DFT results

r2SCAN+rVV10 gives a free-standing (-101) film of 8 cation layers cut from monoclinic (P21/c) Hf0.5Zr0.5O2 (Hf and Zr in alternate planes, with 1 × (O added as a peroxide) on each face per 35 Å² cell) (remark: not checked against measurements) a mean bond length in cation plane 7 from the higher-E_vac surface of 2.152 Å and a mean bond length in cation plane 8 from the higher-E_vac surface of 2.054 Å. r2SCAN+rVV10 predicts that a free-standing (101) slab of polar orthorhombic (Pca21) ZrO2 with 8 cation layers (polar axis c, with 5 H2O taken up on each face per 37 Å² cell) (remark: not checked against measurements; it may have no barrier to the lower form; only metastable) has an average bond length in cation layer 7 from the positive polar surface of 2.143 Å and an average bond length in cation layer 8 from the positive polar surface of 2.143 Å. r2SCAN+rVV10 gives an unsupported (101) nanosheet comprising 7 cationic layers of orthorhombic Pbcn-HfO2 (indexed on a 4.9 × 5.7 × 5.2 Å cell, bare) (remark: not checked against measurements) a mean bond length in cation plane 7 from the higher-E_vac surface of 2.043 Å.